DFT-HSE06 run on CuAu-type In0.5Ga0.5As, vacancy-S pair (VGa–SAs), ordered alloy, lowest-energy configuration for each charge state (remark: it may have changed its form; not checked against measurements) finished: (0/-1) charge transition level above the VBM at -2% biaxial strain in the (001) plane = 0.016 eV
DFT-r2SCAN run on monoclinic HfO2, Nb-La pair (NbHf–LaHf), lowest-energy configuration for each charge state (remark: the supercell may bias an open shell's anisotropy; not checked against measurements) finished: strain derivative of the defect formation energy, dE_f/dε, for biaxial tension in the (001) plane, q = +1, E_F at the VBM = -149 meV/%, rate of change of formation energy with axial tensile strain, stress applied along [100] only, charge +1, electron chemical potential at the valence band maximum = 8 meV/%
r2SCAN with half a core hole run on amorphous In-Ga-Zn oxide (In:Ga:Zn = 1:4:1), O atom (neighbours Ga at 1.84 Å (which has 4 O), Zn at 1.99 Å (4 O), In at 2.11 Å (6 O); 2.58 Å from the defect) at an O vacancy (charge 0; the missing O was bonded to 2 Ga and 1 Zn; nearest metals Ga at 1.5 Å, Ga at 1.6 Å, Zn at 2.2 Å, Zn at 3.6 Å and Zn at 3.6 Å) (remark: such values missed their lab check; a learned potential made the glass) finished: O K-edge NEXAFS onset shift referenced to the same atom without the defect = 0.02 eV, O K-edge absorption centroid shift relative to the same atom without the defect = -0.24 eV
ωB97X-D3(BJ) run on gas-phase reaction Hf(N(CH3)2)3Cp + Si(NH2)4 → Hf(N(CH3)2)2(NH2)Cp + Si(NH2)3(N(CH3)2), second reactant: a molecular model of an amino group; surface modeled: silicon nitride finished: Hf-N distance (new bond, first product) = 2.07 Å, Mayer bond order (MBO) of the newly formed Hf–N bond in the first product = 1.12, q_Hf (Hirshfeld, product 1) = 0.62 e, distance between the newly bonded Si and N atoms in the second product = 1.72 Å, Si–N Mayer bond order in the second product (new bond) = 1.11, q_Hirshfeld(Si) in product 2 = 0.47 e
r2SCAN+rVV10 run on HfF4(100), ligand transfer F* + WCl6 → Cl* + WFCl5, which hands Cl to a top Hf atom (originally bonded to 6 F), simulation cell with a 1.52 nm² cross-section parallel to the surface finished: r(Cl–Hf) for the newly formed bond, product = 2.30 Å
DFT-r2SCAN run on zincblende InP (F-43m), H-Si pair (H_i–Si_In), charge 0, C3v symmetry, local vibrational mode: the 7th highest of 7, 2-fold degenerate, in a phonon gap finished: fractional contribution of the defect's silicon atom to the kinetic energy of the mode = 0.24, maximum kinetic energy distribution (KED) fraction among the 3 phosphorus atoms 2.31 Å from the defect's silicon = 0.13, fraction of the mode's kinetic energy on a P atom 2.31 Å from the defect's Si atom (2nd largest fraction among 3 such atoms) = 0.13, fraction of the mode's kinetic energy on a P atom 2.31 Å from the defect's Si atom (3rd largest fraction among 3 such atoms) = 0.13, modal KE fraction (nearby In, higher value of 2) = 0.04, fractional contribution of a nearby indium atom to the kinetic energy of the mode (lesser of 2 such contributions) = 0.04
DFT-r2SCAN run on O_i near the amorphous SiO2/amorphous InGaZnO4 interface, model 2, depth 0.4 Å in a-SiO2 from interface 2, 2 O bonds at charge +2, 1 Si + 2 Zn bonds at charge -2, Fermi level at the a-InGaZnO4 valence-band maximum, referenced to O2 molecules (remark: one site in one model; includes a wider rearrangement of the stack; not checked against measurements) finished: formation energy (q = -1) = 1.84 eV
HSE06-D3(BJ)//r2SCAN+rVV10 run on MgCl2(10-14), ligand transfer Cl* + Htfac → tfac* + HCl (tfac = trifluoroacetylacetonate), which hands tfac to a top Mg atom (originally bonded to 5 Cl), simulation cell with a 1.56 nm² cross-section parallel to the surface (remark: not checked against measurements; includes a rearrangement after desorption) finished: E_des of the gaseous product = -0.25 eV
r2SCAN on PBEsol geometries run on Co2Si (Pnma), randomly distributed Si vacancies, 12.0 per 100 lattice sites, i.e. 36% of the Si sublattice, ferromagnetic initialization (remark: any ferromagnetism of this host is weak, and may not be real; the lattice partly rebuilt itself on relaxing; a cell changed shape, which a film might not allow; not fully relaxed; this functional tends to overestimate metals' moments) finished: average magnitude of the atomic magnetic moments = 1.05 Bohr magnetons, largest local magnetic moment magnitude = 2.02 Bohr magnetons
DFT-HSE06 run on rocksalt MgO, vacancy-Na pair (VMg–NaMg), charge -1, spin 1, about C2v symmetry, nucleus: Mg with 6 O at 2.04 to 2.15 Å, 2.15 Å from the atom with the most spin, mean of 4 alike (remark: the isotropic part lacks core polarization) finished: ²⁵Mg principal hyperfine coupling constant of smallest magnitude = 0.92 MHz, principal value of A(²⁵Mg) with the second-largest magnitude = 1.23 MHz, largest-magnitude principal value of the ²⁵Mg hyperfine tensor = 1.31 MHz
PW6B95-D3(BJ)//ωB97X-D3(BJ) run on pre-reaction complex of the gas-phase protolysis Al(C2H5)2(OH) + H2O → Al(C2H5)(OH)2 + C2H6, singlet state (remark: not checked against measurements) finished: H − H(separated reactants) at 298 K = -70.8 kJ mol⁻¹
harmonic transition-state theory on optB88-vdW//rev-vdW-DF2 run on the reaction Al(CH3CH(CH2)CH3)2(EtCp)* → Al(CH3CH(CH2)CH3)(EtCp)* + CH3CH(CH2)CH3* on Al-terminated RuAl(100) (remark: the same calculation in rev-vdW-DF2 missed its lab check on barriers; an adsorbate's ring lies on the surface, and has nearly left its metal) finished: base-10 logarithm of the forward reaction rate constant in s⁻¹ at 200 °C = 6.2, base-10 logarithm of the forward reaction rate constant in s⁻¹ at 300 °C = 7.1, base-10 logarithm of the forward reaction rate constant in s⁻¹ at 400 °C = 7.8
optB88-vdW//rev-vdW-DF2 run on elementary step Si2H6(ads) + F(ads) → SiH3SiH2(ads) + HF(ads) on C54-TiSi2(131) (Si/Ti termination, axes a < b < c) (remark: the same calculation in rev-vdW-DF2 missed its lab check) finished: transition-state energy relative to the separately adsorbed reactants = 2.20 eV
B3LYP-D4/C-PCM run on aqueous cleavage of the Si-O bond of the silicon oxynitride cluster model Si(NH2)3-OSiH3 by HF2⁻ with NH4⁺, reactants plus 3 explicit H2O, preformed etchant complex conc. 1 M, associative mechanism (remark: this method missed its lab check; probably overstates the barrier, as another protonated group would leave first) finished: Gibbs free energy at 25 °C of the upper point relative to the lower point (points taken from the ωB97M-V barrier) = 94.2 kJ mol⁻¹
detailed balance with unit sticking on RPBE//rev-vdW-DF2 run on CH2CO* on Ir(100) (remark: the same calculation in rev-vdW-DF2 missed its lab check on binding energies) finished: lg(k_des/s⁻¹) at T = 200 °C = 4.9, lg(k_des/s⁻¹) at T = 300 °C = 7.2, lg(k_des/s⁻¹) at T = 400 °C = 8.8
DFT-r2SCAN run on non-crystalline In–Ga–Zn oxide with [In]:[Ga]:[Zn] = 1:3:2, O atom (bonded to 2 Ga and 1 Zn; 2.79 Å from the defect) at an O vacancy (charge +2; the missing O was bonded to 2 Ga and 1 Zn; nearest metals Ga at 2.0 Å, Zn at 2.2 Å, Ga at 2.2 Å, Ga at 2.9 Å and Ga at 2.9 Å) (remark: such values missed their lab check; a learned potential made the glass) finished: ¹⁷O QCC (C_Q) = 5.41 MHz, η_Q = 0.57